## Sr2ZrTiO6 [I4/m], +0.5% uniaxial strain along [001]
r2SCAN meta-GGA results
lowest optical phonon at the zone centre (negative if imaginary): 18.16 cm⁻¹
mean electronic relative permittivity: 4.845
long-wavelength refractive index (mean over directions): 2.201
birefringence (extraordinary less ordinary index): 0.011

## HfMoTi2O8 [Cmmm]
GGA-PBEsol results
magnetic moment: 0.17 μB/atom

## SnSi3O8 [No. 5]
GGA-PBE results
volume: 16.3 Å³/atom

## Ga2SeS [P-6m2], +2% uniaxial strain along [1-100], other dimensions held
HSE06@PBE results
theoretical band gap: 1.59 eV

## CdHgZnTe3 [Cm]
r2SCAN meta-GGA results
hole mass (harmonic mean over directions): 0.138 m_e

## rock-salt AlP [Fm-3m]
WC results
density of states at the Fermi level: 0.345 states/eV per atom
mean Fermi velocity: 6.473 10⁵ m/s
shear modulus (Hill average): 49.81 GPa
Young's modulus (Hill average): 129.5 GPa
energy relative to the wurtzite structure: 219.7 meV/atom
Poisson's ratio (Hill average): 0.300

## CuAu-ordered InGaP2 [No. 115]
GW (G0W0 from PBE) results
theoretical smallest direct gap: 1.692 eV
measured: Ga0.5In0.5P (alloy, F-43m): band gap = 1.98 eV

## PtPd2NiSi4 [No. 6]
DFT-LDA results
remark: doubtful: it includes the strain energy of another functional's geometry
formation energy: -0.61 eV/atom

## AlVSe4 [I-4], -1.2% biaxial strain in the (001) plane
PET-OMAD-S+D3(BJ) (machine-learned potential) results
volume: 23.0 Å³/atom

## LiGdSe2 [No. 166]
GGA-PBEsol results
hole mass (harmonic mean over directions): 0.493 m_e
largest spin moment on one atom: 6.773 μB

## ScAl3N4 [Pm]
GGA-PBEsol results
density: 3.336 g/cm³
mean distance to the nearest neighbour: 1.906 Å
lattice constant a: 5.031 Å
lattice constant b: 3.205 Å
lattice constant c: 5.616 Å
β of the conventional cell: 90.32 °

## MgZnO2 [No. 156], at 4 GPa
GGA-PBEsol results
lattice constant a: 3.242 Å
lattice constant c: 5.064 Å
density: 4.384 g/cm³
mean distance to the nearest neighbour: 1.955 Å
shortest distance from Zn to its first shell of neighbours: 1.964 Å
longest distance from Zn to its first shell of neighbours: 1.966 Å